Computed values

At the r²SCAN+rVV10 level, free-standing porous graphene (one hexagon of six atoms removed, all 6 edge atoms singly H-terminated) with one Cl₂ molecule on it (remark: r2SCAN+rVV10 missed its lab check on the few such cases measured; Cl comes free of the sheet; one such state, which may not be the lowest) shows an energy relative to the free gas (dissociated) of -0.69 eV.
At the RPBE-D3(0) on r²SCAN+rVV10 geometries level, a free-standing h-BN monolayer with one NO molecule on it and a four-atom pore (one N and its three neighbours removed) whose 6 edge atoms are replaced by O (remark: r2SCAN+rVV10 missed its lab check on the few such cases measured; partly strain, at r2SCAN+rVV10's lattice constant) shows a ΔE_TS for permeation (vs. free gas) of 0.79 eV.
According to RPBE-D3(0) on r²SCAN+rVV10 geometries, an isolated Ne atom on suspended monolayer h-BN with one N monovacancy (the relaxed defect's two sides differ, and one is called the upper) (remark: r2SCAN+rVV10 missed its lab check on the few such cases measured; partly strain, at r2SCAN+rVV10's lattice constant) has a ΔE_TS for permeation (vs. free gas) of 6.10 eV and a barrier to pass through the sheet from its physisorption well on the upper side of 6.14 eV.
At the rev-vdW-DF2 on r²SCAN+rVV10 geometries level, one He atom on free-standing graphene with a Stone-Wales defect (remark: r2SCAN+rVV10 missed its lab check on the few such cases measured; partly strain, at r2SCAN+rVV10's lattice constant) shows a ΔE_TS for permeation (vs. free gas) of 5.34 eV and a through-plane migration barrier (physisorbed state → TS) of 5.36 eV.
At the HSE06-D3(BJ) on r²SCAN+rVV10 geometries level, one Ar atom on free-standing graphene with a ten-atom hole (two fused rings) whose 8 rim atoms each carry one H (remark: r2SCAN+rVV10 missed its lab check on the few such cases measured; partly strain, at r2SCAN+rVV10's lattice constant) shows a ΔE_TS for permeation (vs. free gas) of 0.397 eV and a through-plane migration barrier (physisorbed state → TS) of 0.51 eV.
At the rev-vdW-DF2 on r²SCAN+rVV10 geometries level, a single He atom on a freestanding 1H-MoS₂ monolayer with one S vacancy in the top surface (remark: r2SCAN+rVV10 missed its lab check on the few such cases measured; partly strain, at r2SCAN+rVV10's lattice constant) shows a ΔE_TS for permeation (vs. free gas) of 5.10 eV and a barrier to pass through the sheet from its physisorption well on the upper side of 5.13 eV.
According to RPBE-D3(0) on r²SCAN+rVV10 geometries, a single Cl₂ molecule on a pristine freestanding hexagonal SiO₂ bilayer (remark: r2SCAN+rVV10 missed its lab check on the few such cases measured; partly strain, at r2SCAN+rVV10's lattice constant) has a ΔE_TS for permeation (vs. free gas) of 1.95 eV, a through-plane migration barrier (physisorbed state → TS) of 2.18 eV and a barrier height from the potential well within the aperture to the top of the permeation energy profile of 0.61 eV.
At the HSE06-D3(BJ) on r²SCAN+rVV10 geometries level, one Xe atom on free-standing monolayer h-BN with a four-atom hole (one N and its three neighbours) whose 6 rim atoms are replaced by O (remark: r2SCAN+rVV10 missed its lab check on the few such cases measured; partly strain, at r2SCAN+rVV10's lattice constant) shows a ΔE_TS for permeation (vs. free gas) of 3.20 eV and a through-plane migration barrier (physisorbed state → TS) of 3.41 eV.
At the rev-vdW-DF2 on r²SCAN+rVV10 geometries level, a single Ar atom on a pristine freestanding h-BN monolayer (remark: r2SCAN+rVV10 missed its lab check on the few such cases measured; bonds of the sheet break open; partly strain, at r2SCAN+rVV10's lattice constant) shows a ΔE_TS for permeation (vs. free gas) of 12.93 eV and a through-plane migration barrier (physisorbed state → TS) of 13.02 eV.